Simulation summary

AlRu₂W(110) surface (Fm-3m), 10.7 Å slab; PBEsol; calculated VBM–CBM gap: 0.0 eV
Co₂MoPt(100) surface (I-4m2), 3.7 Å slab; BLYP; net magnetic moment μ: 0.8 μB per atom
indium bismuthide (InBi), film, in (010) orientation,, thickness ≈ 8 Å, indices referred to the ordered cell; WC; WF: 4.3 eV
Ba₂GaSi₃ (Fmmm); PBEsol; average DOS within approximately ±0.4 eV of the Fermi level: 0.474 states/eV per atom
Cu3Au-type Ni₃Sn, point defect As_Sn, site fraction 1/8; TM; average DOS within approximately ±0.4 eV of the Fermi level: 0.720 states/eV per atom
GeRb₂Zn(010) surface (Cmcm), 19.6 Å slab; r2SCAN; WF: 2.5 eV
SbSe₃Si, point defect Se_Si⁰ in a sheet, 30-atom supercell; r2SCAN (remark: doubtful); electron affinity χ: 4.5 eV
CdZnTe2 (R3m), Al substituting for Zn, 1 in 7; OFR2 (remark: doubtful: it includes the strain energy of another functional's geometry); energy of substitution: 0.9 eV
Nb3V4Sn2 (P-3m1), (11-20) surface, 9.0 Å film; PET-MAD-S 1.6 (machine-learned potential); surface energy per unit area: 2.1 J/m²
ordered Sn₀.₃₁₂₅Ge₀.₃₁₂₅Si₀.₃₇₅ (P3m1), point defect In_Ge (site 5 of 5), site fraction 1/15; LDA (remark: doubtful: it includes the strain energy of another functional's geometry); energy of substitution: 0.3 eV
CdMg₂S₂Se (Cmc2₁), point defect Au_Mg, site fraction 1/12; LDA (remark: doubtful); net spin magnetisation per cell: 0.480 μ_B; largest local spin magnetic moment μ_spin: 0.117 μ_B
Ru2Co2NiAl5, (11-20) film, about 8 Å thick (on the ordered crystal's own axes); HISS; calculated VBM–CBM gap: 0.0 eV
NbNi2Cu (Pmmn); PET-OMat-S (machine-learned potential); volume: 13 Å^3/atom
gallium tantalate (GaTaO₄) (Pnc2); LDA (remark: doubtful: it includes the strain energy of another functional's geometry); formation energy from the elements: -2.8 eV atom⁻¹
La3NPBi (P21/m), (010) surface, 6.5 Å film; vdW-DF-cx; electron affinity χ: 1.8 eV
SrLaFeSnO6 (Pc), Al substituting for Sn, 1 in 4; r2SCAN (remark: not the ground state); net spin magnetisation per cell: 19 μ_B; largest local spin magnetic moment μ_spin: 3.936 μ_B
H₈KN₃ (C222₁), point defect V_K⁰, 48-atom supercell; r2SCAN+D3(BJ); calculated largest energy gap near the Fermi level: 3.075 eV; calculated energy separation between the highest filled and lowest empty states: 0.000 eV
chalcopyrite copper indium telluride, point defect Cd_In, site fraction 1/8; r2SCAN (remark: doubtful); energy of substitution: 0.1 eV
CaO₆Ru₂(11-20) surface (P-31m), 5.2 Å slab; PBEsol; calculated VBM–CBM gap: 0.2 eV
Ta2Nb4As3P3 (Cm), neutral Ta vacancy (next to 2 As and 4 P), 36-atom cell, from the pure elements; r2SCAN; defect formation enthalpy ΔHf: 3.8 eV
Ba₃O₇Sc₂ (I4/mmm), point defect Liᵢ⁰, 60-atom supercell; MS1 (remark: doubtful: a missing or small moment may come from starting with too little spin, or none); average DOS within approximately ±0.4 eV of the Fermi level: 0.897 states/eV per atom
Ag3GeTe4 (Pmn21); PET-OMAD-S (machine-learned potential); G_Hill: 9.51 GPa; isotropic Young's modulus in the Voigt–Reuss–Hill (VRH) scheme: 26.65 GPa; highest zone-center phonon frequency of the computed cell: 211.1 cm^-1; Poisson's ratio (Hill): 0.402; polycrystalline longitudinal elastic wave velocity vl: 3.048 km s⁻¹; aggregate shear-wave velocity VS: 1.235 km s⁻¹
HfIr₅Ta₄ (P4/mmm); PBEsol; average DOS within approximately ±0.2 eV of the Fermi level: 0.752 states/eV per atom; G_Hill: 101.3 GPa; isotropic Young's modulus in the Voigt–Reuss–Hill (VRH) scheme: 271.7 GPa; elastic constant C11: 444.2 GPa; elastic constant C12: 172.3 GPa; elastic constant C13: 213.9 GPa
MgNiSi(100) surface (P4/nmm), 7.7 Å slab; PBEsol; surface energy per unit area: 1.4 J/m²